crystal & case & theory & remark & result \\
\hline
GeH$_2$(GeH$_3$)-GeH$_3$ + H$_2$O$_2$ reaction in water (Ge–Ge bond oxidation, Ge cluster model) & 3 additional explicit water molecules, 1 M etchant, single-step oxidation & PBE0-D3(BJ)/SMD//B3LYP-D4 & this method missed its lab check & G$_{TS}$ − G$_{reactants}$ (separated reactants) for making 2 Ge-O bonds and breaking Ge-Ge and O-O, at 25 °C 167.7 kJ/mol \\
HOCl oxidation of the Si–H bond of the Si model cluster SiH(SiH$_3$)$_2$–H in water & 3 additional explicit water molecules, 1 M etchant, single-step oxidation & DLPNO-CCSD(T)/CBS//B3LYP-D4 plus ωB97M-V/SMD solvation & this method missed its lab check & Gibbs energy of the transition state relative to the separated reactants (Si-O forms, H-O forms, Si-H breaks, O-Cl breaks and H transfer, 25 °C) 136.2 kJ/mol \\
aqueous reaction of the OH⁻ ion with Ti(OH)$_3$–OSi(OH)$_3$ (a molecular model of titanium silicate) to cleave the Ti–O linkage & 3 additional explicit water molecules, 1 M etchant, hydrolysis & PBE0-D3(BJ)/SMD//B3LYP-D4 & this method missed its lab check; the vibrations don't confirm a saddle; includes the metal's uptake of water; the metal may hold too few waters; forms with a further bridge, which can be much lower, were left out & Gibbs free energy of activation for Ti–O bond cleavage at 25 °C relative to the separated reactants -17.6 kJ/mol \\
the aqueous oxidation of the Ge-Ge bond of Ge(SiH3)2(OH)-GeH3 (a cluster model of SiGe) by H2O2 & 3 further explicit waters, etchant at 1 mol/L, one-step oxidation & ωB97M-V/C-PCM//B3LYP-D4 & this method missed its lab check & G$_{TS}$ − G$_{reactants}$ (separated reactants) for making 2 Ge-O bonds and breaking Ge-Ge and O-O, at 25 °C 147.2 kJ/mol \\
the aqueous oxidation of the Al-Sb bond of AlCl2(H2O)-SbH2 (a cluster model of AlSb) by Br2 & 3 further explicit waters, etchant at 1 mol/L, one-step oxidation & PBE0-D3(BJ)/SMD//B3LYP-D4 & this method missed its lab check; no saddle was found, so a constrained structure stands in for it; includes the metal's uptake of water; the metal may hold too few waters & Gibbs energy of the transition state relative to the separated reactants (Sb-Br forms, Al-Sb breaks and Br-Br breaks, 25 °C) 11.7 kJ/mol \\
hydrolytic cleavage of the tantalum–oxygen bond of the Ta$_2$O$_5$ model compound TaO(OH)$_2$-OTaO(OH)$_2$ by H2O in an aqueous medium & microsolvated by 2 additional waters, hydrolysis in pure water & LC-ωPBE-D3(BJ)/SMD//B3LYP-D4 & this method missed its lab check; in ωB97M-V/SMD it lies below a neighboring minimum, so is no barrier from that side; includes the metal's uptake of water; the metal may hold too few waters; forms with a further bridge, which can be much lower, were left out & Gibbs free energy of activation for Ta–O bond cleavage at 25 °C relative to the separated reactants -16.4 kJ/mol \\
reaction of H$_3$O⁺(aq) with the InN model cluster In(OH)F(H$_2$O)-NHIn(OH)$_2$(H$_2$O) that hydrolyzes the In–N bond & 3 additional explicit water molecules, 1 M etchant, hydrolysis & PBE0-D3(BJ)/SMD//B3LYP-D4 & this method missed its lab check; includes the metal's uptake of water; the metal may hold too few waters; forms with a further bridge, which can be much lower, were left out & free energy of the activated complex relative to the isolated reactants, In-N rupture and H transfer, 25 °C 11.6 kJ/mol; free energy of the product complex with respect to the isolated reactants at 25 °C -70.6 kJ/mol \\
Zr–N hydrolysis step in wet etching of surface-oxidized zirconium nitride by aqueous acid (H$_3$O⁺ on the Zr(OH)$_3$-NHZr(OH)$_3$ cluster) & 3 additional explicit water molecules, 1 M etchant, hydrolysis & LC-ωPBE-D3(BJ)/SMD//B3LYP-D4 & this method missed its lab check; includes the metal's uptake of water; the metal may hold too few waters; forms with a further bridge, which can be much lower, were left out & Gibbs free energy of activation for Zr–N bond cleavage at 25 °C relative to the separated reactants -118.4 kJ/mol; free energy of the product complex with respect to the isolated reactants at 25 °C -226.2 kJ/mol \\
Ge(GeH$_3$)(SiH$_3$)(OH)-GeH$_3$ as a SiGe cluster model, Ge-Ge bond oxidized by CH3CO3H(aq) & 3 additional explicit water molecules, 1 M etchant, single-step oxidation & ωB97M-V/SMD//B3LYP-D4 & this method missed its lab check & ΔG$_{TS}$ relative to separated reactants, 2 Ge-O bond formations, Ge-Ge scission, O-O scission and H transfer, 25 °C 119.6 kJ/mol \\
GeH(SiH$_3$)$_2$-H cluster modelling SiGe, with its Ge-H bond oxidized by H$_2$O$_2$ + NH$_3$ in aqueous solution & 3 extra explicit H2O, preassociated etchant at 1 mol/L, concerted oxidation & ωB97M-V/C-PCM//B3LYP-D4 & this method missed its lab check; probably too high, as this functional overestimates saddles with a long O-O bond & transition-state Gibbs free energy relative to separated reactants, Ge-O and H-O formation, Ge-H and O-O cleavage and H transfer at 25 °C 166.3 kJ/mol \\
the aqueous oxidation of the Ge-H bond of GeH2(SiH3)-H (a cluster model of SiGe) by H2O2 with F⁻ & 3 further explicit waters, etchant at 1 mol/L, its parts already together, one-step oxidation & ωB97M-V/SMD//B3LYP-D4 & this method missed its lab check; probably too high, as this functional overestimates saddles with a long O-O bond & transition-state Gibbs free energy relative to separated reactants, Ge-O and H-O formation, Ge-H and O-O cleavage and H transfer at 25 °C 164.9 kJ/mol \\